formula & space group & system & method & remark & result & experimental value \\
\hline
monoclinic CrCuO2 & C2/m & neutral vacant copper site (VCu), supercell of 32 atoms & DFT-PBEsol & doubtful: the moment doesn't fit the electron count, so bands are partly filled on this k-mesh & calculated largest spacing between adjacent energy levels near the Fermi level 1.058 eV; calculated HOMO-LUMO gap 0.000 eV & undoped CrCuO2 (R-3m): band gap 3.2 eV \\
trigonal N6Sc5Y & P-3m1 & - & PET-MAD-S 1.6 (machine-learned potential) & - & E_f -2.16 eV/atom & - \\
monoclinic ordered In0.75Ga0.25P0.25Sb0.25As0.5 & Pm & - & DFT-PBEsol & - & density 5.401 g/cm^3; mean nearest-neighbour distance 2.535 Å; a-axis lattice constant 6.042 Å; cell length b 4.258 Å; c 8.567 Å; β (conventional cell) 90.14 deg & - \\
SSb2SeTe & - & neutral vacant selenium site (VSe) in a sheet, supercell of 35 atoms & DFT-HSE06 & - & calculated largest spacing between adjacent energy levels near the Fermi level 0.566 eV; calculated HOMO-LUMO gap 0.426 eV & - \\